compound	space group	case	method	calculated band gap [eV]
HfSnS4	C2/m	-3% biaxial strain in the (100) plane	HSE06+D3	1.03
Hf5Os4Co	P4/mmm	biaxially strained by +3% in the (001) plane, cell otherwise fixed	DFT-HSE06	0.00
BaPbHgO2Cl2	Cm	-	DFT-HSE06	4.03
KCdCrBr6	P312	(0001) in-plane biaxial strain of +1%	DFT-HSE06	3.18
Pt2Si3	P63/mmc	uniaxial ε_[11-20] = +1%, ε⊥ = 0	LDA (VWN)	0.00
Ca4SnGeSe6	C2/m	-	DFT-r2SCAN	1.48
Fe3Sn	P63/mmc	+1% [1-100] uniaxial strain	DFT-HSE06	0.00
HfMoSn2Se8	C2/m	(010) in-plane biaxial strain of -1.5%	DFT-HSE06	0.00